First-principles data

Task: estimate the DFT-LDA result for a 2D sheet of MoTe2 (parallel-stacked bilayer with Te in the hollow position) (remark: doubtful).
Answer: E_vac − E_VBM 4.90 eV

Task: estimate the SevenNet-l3i5 (machine-learned potential) result for ordered Hf0.5Zr0.5Si0.5Ge0.5O4 (I-4, tetragonal) (m/n superlattice, m = 1, n = 1).
Answer: heat of formation -2.80 eV per atom

Task: estimate the GGA-PBEsol result for ordered Cd0.25Hg0.25Zn0.5Se0.5Te0.5 (Pmm2, orthorhombic) (m/n superlattice, m = 1, n = 1).
Answer: heat of formation -0.41 eV per atom

Q: What does PET-OMat-S (machine-learned potential) give for TaNbC (P3m1)?
A: The volume per atom is 14.1 Å3/atom.

Task: estimate the r2SCAN meta-GGA result for HfCoNi (Imma, orthorhombic) (m/n superlattice, m = 1, n = 1) (remark: doubtful: it includes the strain energy of another functional's geometry).
Answer: heat of formation -0.35 eV per atom

Task: estimate the PBE+D3(BJ) result for a 2D sheet of SbBiSeTe2 (2L, parallel orientation, Te eclipsing Te).
Answer: computed minimum direct band gap 0.738 eV

Q: What does GGA-PBE give for AlGaP2 (P-4m2) (3 + 3 superlattice)?
A: The volume per atom is 20.9 Å3/atom.

Task: estimate the DFT-LDA result for a 2D sheet of CdSiSeTe2 (remark: doubtful).
Answer: electronic density of states near the Fermi level (within about 0.2 eV) 0.377 states/eV per atom